Simulation summary

With r²SCAN, we obtain for Sn6B3O9Br2Cl [#146] an energy of formation of -1.7 eV per atom.
Calculations on CaIrO3 [#63] with MS2 (remark: doubtful: it includes the strain energy of another functional's geometry) yield an energy of formation of -1.8 eV per atom.
Calculations on Mg2Zn4Se2S3Te [#8] with r²SCAN yield an energy of formation of -1.0 eV per atom.
Calculations on FePtNi2 [I-4m2] with GGA-PBEsol yield an energy of formation of -0.1 eV per atom.
With RPA@r²SCAN, we obtain for Hf2Ti2Ni4Si3Ge [#8] an energy of formation of -0.7 eV per atom.
With vdW-DF-C09, we obtain for Ca2NiC2 [#164] (remark: doubtful: it includes the strain energy of another functional's geometry) an energy of formation of -0.1 eV per atom.
Calculations on ZrTaSi [#139] with GGA-PBEsol yield an energy of formation of -0.8 eV per atom.
Calculations on Sc2Cr2CSi2 [#12] with GGA-PBEsol yield an energy of formation of -0.6 eV per atom.